Calculated properties

compound & case & functional & remark & result \\
\hline
hydroxylated monoclinic ZrO2(001), with 7.5 bridging OH per nm², after replacing 1.9 OH per nm² by Cl & lateral cell area of 1.07 nm² & r²SCAN+rVV10 & - & mean net atomic charge (Bader) of added Cl with 2 Zr neighbours -0.69 e; average Cl–Zr distance for added Cl with 2 bonded Zr neighbours 2.656 angstrom \\
a rearranged form of fluorinated α-Al2O3(1-102), with terminal F and bridging F, after adsorbing 1.6 HF per nm² & 1.22 nm² cell & r²SCAN+rVV10 & a rebuilt layer, which a real surface needn't reach & mean net atomic charge (Bader) of added H with 1 O neighbours 0.62 e; average H–O distance for added H with 1 bonded O neighbours 0.963 angstrom \\
(110) surface of rutile SnO2, bare before adsorption, with 1.6 H per square nanometre & lateral cell area of 1.29 nm² & r²SCAN+rVV10 & electrons probably enter the slab's conduction band, so it's sensitive to the cell and method; sensitive to the slab's thickness & mean net atomic charge (Bader) of added H with 1 O neighbours 0.61 e; average H–O distance for added H with 1 bonded O neighbours 0.962 angstrom \\
O-covered diamond(100) at 7.9 O atoms/nm², starting from the clean (2×1) symmetric-dimer surface & lateral cell area of 1.01 nm² & r²SCAN+rVV10 & a rebuilt layer, which a real surface needn't reach; r2SCAN+rVV10's magnetism here may be an artefact & mean net atomic charge (Bader) of added O with 2 C neighbours -1.00 e \\